DFT results

r2SCAN+rVV10 gives the reaction O-H* + MoCp2H2 → O-MoH2(C5H5)* + CpH (MoCp2H2 = bis(cyclopentadienyl)dihydridomolybdenum) at a full inhibitor layer of acetylacetone (enol) (bound by Hacac + OH* → C5H7O2* + H2O; 3.6 per nm²), less one molecule per cell, on amorphous Al2O3 surface with an OH density of 7.2 nm⁻² (1.11 nm² cell) (remark: an unconfirmed saddle; one patch of a glass that a learned potential made; the slab has a lower form) a reacting H-C distance at the transition state of 1.28 Å, a reacting Mo-O distance at the transition state of 1.97 Å, a reacting O-H distance at the transition state of 1.33 Å, a TS Mo–C distance (reacting, shortest of 5) of 2.34 Å and a d(Mo–C)_TS, longest of 5 reacting pairs of 3.43 Å.
RPBE predicts that Pd segregated at the Σ9 (221)[1-10] symmetric tilt grain boundary in fcc Cu (one solute atom per 0.77 nm²) (remark: the same calculation in r2SCAN missed its lab check) has a minimum segregation energy over all sites, relative to a substitutional site in bulk Cu (negative if bound) of -0.07 eV.
r2SCAN ΔSCF gives a Ga atom (neighbours O at 1.84, 1.86, 1.97 and 2.06 Å; H at 1.66 Å; nearest metal In at 3.20 Å; 1.66 Å from the defect) at an O vacancy holding one H (charge -1; as H on metal; the missing O was bonded to 1 In, 2 Ga and 1 Zn; nearest metals Ga at 1.8 Å, In at 2.0 Å, In at 2.2 Å, Zn at 2.5 Å and In at 3.2 Å) in amorphous indium gallium zinc oxide with an atomic ratio of In:Ga:Zn = 1:2:1 (remark: not checked against measurements; a learned potential made the glass; the structure isn't a minimum in HSE06; metals trap two of the electrons, and in HSE06 such forms are almost never as stable as charge +1; without the cell's charged background, about 0.2 eV higher per unit of positive charge) a Ga 2p core-level binding energy shift relative to the Ga average in the defect-free film of -0.37 eV.
DFT-r2SCAN predicts that an O atom (bonded to 2 In and 2 Zn; 3.61 Å from the defect) at interstitial H (charge -1; as H on metal; nearest metals Zn at 1.6 Å, In at 2.1 Å, In at 2.9 Å, In at 3.0 Å and In at 3.1 Å) in amorphous In-Ga-Zn oxide (In:Ga:Zn = 4:2:3) (remark: not checked against measurements; a learned potential made the glass; usually not the lowest form at this charge; without the cell's charged background, about 0.2 eV higher per unit of positive charge; with the core hole its sign may differ) has an O 1s XPS binding energy shift (initial-state approximation) referenced to the mean of all O sites in the defect-free film of -0.07 eV and an O 1s binding energy shift in the initial-state approximation, relative to the same atom without the defect of 0.04 eV.
DFT-HSE06 predicts that LuAlSi (space group Cmcm) (r2SCAN structure, axes a < c < b) has a ρλ along the a axis at constant λ of 12.5 ×10⁻¹⁶ Ω m², a b-axis ρ₀λ figure of merit in the constant-mean-free-path approximation of 30.1 ×10⁻¹⁶ Ω m², a ρ₀λ product along c (constant mean free path approximation) of 21.1 ×10⁻¹⁶ Ω m² and a ρλ product (constant mean free path, from the direction-averaged conductivity) of 18.7 ×10⁻¹⁶ Ω m².
r2SCAN+rVV10 predicts that single Zr atom on freestanding pristine monolayer PtSe2 in the 1T phase (remark: this method missed its lab check) has an adsorption energy at the most stable site, relative to the isolated atom (positive = bound) of 7.23 eV, an energy of the transition state for crossing the sheet, with the free atom as zero of -3.62 eV, an energy at the most stable site relative to bulk Zr of -1.28 eV and a relative energy of the pass-through transition state (zero: Zr atom in its bulk) of 2.34 eV.
transition-state theory on PBEsol with r2SCAN+rVV10's prefactor predicts that Cu/Cu(1 ML)/Ir(111) with the overlayer pseudomorphic, single adatom (remark: not checked against measurements; the added element's arrangement is assumed) has a Γ_hop per path in the easiest direction at 25 °C of 3.6e+10 s⁻¹ and a Γ_hop per path in the easiest direction at 100 °C of 8.3e+10 s⁻¹.
RPBE//rev-vdW-DF2 gives atomic Al adlayer on Mo(321) (1.11 nm² cell) (remark: not checked against measurements; lies above a mixture of thinner and denser layers in rev-vdW-DF2) a mean energy of formation per adsorbate from Al(s) at 3.6 per nm² of -1.26 eV, a mean energy of formation per adsorbate from Al(s) at 7.2 per nm² of -1.16 eV, a mean energy of formation per adsorbate from Al(s) at 9.0 per nm² of -1.08 eV, a mean energy of formation per adsorbate from Al(s) at 11.7 per nm² of -0.95 eV, a mean energy of formation per adsorbate from Al(s) at 12.6 per nm² of -0.89 eV and a mean energy of formation per adsorbate from Al(s) at 14.4 per nm² of -0.78 eV.
r2SCAN+rVV10//rev-vdW-DF2 gives the reaction MoO(OH)Br2* → MoO2Br2* + H* on Si-terminated tetragonal MoSi2(112) (remark: this method puts whole depositions too far uphill; the surface itself rearranges) a reaction energy E_rxn, non-interacting separate adsorbates of -0.01 eV.
HSE06-D3(BJ)//r2SCAN+rVV10 gives trichloro(propyl)silane adsorbed on a-Si3N4 with 4.3 NH2/nm² and 4.3 NH/nm² (1.16 nm² cell) (remark: not checked against measurements; one patch of a glass that a learned potential made; the slab has a lower form) an E_ads of the molecule (negative = bound) of -0.84 eV.
ωB97X-D3(BJ) predicts that gaseous ZrF2Cl (name: chlorodifluorozirconium) has a zero-point vibrational energy of 0.128 eV.
LAK + defect scattering theory gives the Al_i defect in cobalt disilicide (space group Fm-3m) (remark: not checked against measurements; may not be converged with the cell's size) a residual resistivity increase per at.% of defects, dilute limit of 2.34 μΩ cm per at.%.